With r2SCAN meta-GGA, we obtain for Ag3Te4Ti [P-43m] a formation energy of -0.34 eV/atom.